DFT results

Crystal	Symmetry	Case	Method	Remark	Net spin moment of the cell [μB]	Largest spin moment on one atom [μB]
SnSi3C4	P-43m, No. 215	Ga replacing Si (Ga_Si), 1 out of 12	DFT (r2SCAN)	doubtful	0.375	0.029
GeSiO4	Cmmm	neutral Ge vacancy, under +1.6% of biaxial strain in the (001) plane ({001} on the underlying tetragonal axes), 24-atom cell	DFT (LDA)	doubtful: the moment doesn't fit the electron count, so bands are partly filled on this k-mesh	3.029	0.568
NaO4I	C2/c, No. 15	F replacing O (F_O), 1 out of 16	DFT (r2SCAN)	-	1	0.216
Ge3N4	I-43d, No. 220	In replacing Ge (In_Ge), 1 out of 12	DFT-PBE	-	1	0.075
t-HfO2	-	neutral Hf vacancy (V_Hf), +3% biaxial strain in the (001) plane, 24-atom supercell	WC	-	4	0.604
TiSnSe4	P3m1, No. 156	vanadium replacing Ti, 1 out of 4	PBE+D3(BJ)	-	1.062	1.283
CdHgZn2S4	R3m, No. 160	Sb replacing S (Sb_S) (next to 3 Hg and 1 Zn), 1 out of 16	DFT (r2SCAN)	doubtful: the moment doesn't fit the electron count, so bands are partly filled on this k-mesh	0.778	0.173
Sc2InAlN4	C2/m, No. 12	Pb replacing Sc (Pb_Sc), 1 out of 8	DFT (LDA)	doubtful: the moment doesn't fit the electron count, so bands are partly filled on this k-mesh	0.803	0.156